DFT results

HSEsol predicts that a sheet of WMoS4 [Pc] (1 layer) has an IP of 6.26 eV.
r2SCAN-L predicts that Pb_{Ta} in MoNb2P5Ta2 [P-6m2] (on 1 of 6 sublattice sites) (remark: doubtful: it includes the strain energy of another functional's geometry) has a substitution energy E_sub of 5.25 eV.
optPBE-vdW predicts that Fe4Si5Ge3 [C2] has a ΔE_f of -0.05 eV/atom.
DFT (r2SCAN) gives Se_{Cu} in stannite-type Cu2SiTe4Zn (on 1 of 10 sublattice sites) (remark: doubtful) a net spin magnetization integrated over the cell of 0.253 μB and a highest spin magnetic moment among all atomic sites of 0.048 μB.
DFT (LDA) predicts that the (110) face of FeGaMnNi [F-43m] (4.0 Å thick) (remark: doubtful: it includes the strain energy of another functional's geometry) has a surface energy σ of 2.76 J/m^2.
DFT (PBEsol) predicts that Er substituting for W in WO3 [P4/nmm] (12.5% Er) has a unit cell dimension a of 5.389 Å, a lattice parameter c of 3.981 Å, an avg. dopant–NN distance (6 neighbors) of 2.086 Å and a per-atom volume change ΔV/V_0 of 4.100 %.
PET-OMat-S+D3(BJ) (machine-learned potential) predicts that BGaP2 [P3m1] has a compression modulus of 110 GPa.
PET-OMAD-S (machine-learned potential) predicts that Ca4N2Pd [Cmcm] has a ΔE_f of -0.76 eV/atom.
r2SCAN+SOC predicts that a neutral Ge vacancy (4-fold site) in Ca2Cu4PtGe3 [P-4m2] (30-atom cell) has an average DOS within approximately ±0.4 eV of the Fermi level of 0.396 states/eV per atom.
r2SCAN+SOC predicts that the (10-11) face of Rh3W [P6_3/mmc] (15.9 Å thick) has a work function of 4.64 eV.
DFT (r2SCAN) predicts that the (100) surface of Pd5Au [Cmmm] (7.8 Å film) has a surface energy σ of 1.66 J/m^2.
r2SCAN+rVV10 predicts that the (100) face of AgLaNiSi2 [P4/nmm] (4.2 Å thick) has a work function of 3.08 eV.